Q: What does DFT-r2SCAN give for Ni$_{5}$CuAl$_{6}$ (Cmmm) (under +1.2% shear between [001] and [100])?
A: The density of states within about 0.4 eV of the Fermi level is 0.333 states/eV per atom.

Q: What does rev-vdW-DF2 give for AlIn$_{3}$O$_{6}$ (R3) (+1.6% (0001) biaxial strain)?
A: The energy relative to the unstrained cell is 6.195 meV/atom and the mean in-plane stress, positive in tension is 5.579 GPa.

Task: estimate the rSCAN result for Sc$_{2}$AlGaO$_{6}$ (Cm) (-2.4% (010) biaxial strain).
Answer: calculated smallest direct gap 3.483 eV

Task: estimate the GFN1-xTB (tight binding) result for Ge$_{3}$Si (P3m1) ((0001) plane strained biaxially by +2.4%, remaining dimensions unchanged).
Answer: lowest optical phonon at the zone centre (negative if imaginary) 47.08 cm⁻¹

Q: What does SevenNet-0 (machine-learned potential) give for Pt$_{2}$Ni$_{2}$SiGe$_{3}$ (Pm) (+1.5% (010) biaxial strain)?
A: The energy relative to the unstrained cell is 1.307 meV/atom and the mean in-plane stress, positive in tension is 0.956 GPa.

Q: What does DFT-PBE give for Cu$_{2}$InAlO$_{4}$ (Imm2) (remark: doubtful)?
A: The hole mass (harmonic mean over directions) is 3.250 m_e.

Q: What does DFT-PBE give for In$_{6}$GaSb$_{7}$ (R3m) (-0.8% (0001) biaxial strain)?
A: The strain normal to the (0001) plane is 0.451 %.

Task: estimate the LAK result for monoclinic ruthenium tetraphosphide.
Answer: formation energy -0.46 eV per atom